DFT results

Within r²SCAN, Pt6Hf4CdMg3 (Pm, #6) is found to have a cell volume per atom of 18.7 Å3/atom.